Compound & System & Theory & Remark & Arrhenius activation energy of the reaction from the adsorbed state (250 °C) [eV] & Log10 of the rate constant of the reaction from the adsorbed state in s⁻¹ (250 °C) & Log10 of the reverse rate constant in s⁻¹ (250 °C) & Log10 of the reaction probability per collision (250 °C) \\
\hline
amorphous SiO₂ with 4.1×10¹⁴ OH/cm² & reaction Ru(tmm)(CO)3 → Ru(tmm)(CO)2* + CO (Ru(tmm)(CO)3 = tricarbonyl(trimethylenemethane)ruthenium) at a full inhibitor layer of tris(dimethylamino)(methyl)silane (bound by SiMe(NMe2)3 + H* → SiC5H15N2* + C2H7N; 1.4 per nm²), 1.45 nm² cell, gas at 10 Pa & transition-state theory on optB88-vdW//r²SCAN+rVV10 & not checked against measurements; one patch of a glass that a learned potential made; the slab has a lower form; with estimated vibrations & 1.78 & -5.2 & 12.2 & -15.7 \\
amorphous Si₃N₄ surface with 4.3 NH₂ nm⁻² and 4.3 NH nm⁻² & reaction [CH3O3S]* + Mo(CO)6 → [CH3O3S]Mo(CO)5* + CO at a full inhibitor layer of methanesulfonic acid (bound by MeSO3H + NH2* → CH3SO3* + NH3; 3.4 per nm²), 1.16 nm² cell, gas at 10 Pa & transition-state theory on optB88-vdW//r²SCAN+rVV10 & not checked against measurements; its edge-sharing tetrahedra may be unusually reactive; one patch of a glass that a learned potential made; the slab has a lower form; with estimated vibrations & 1.27 & 0.7 & 11.0 & -9.2 \\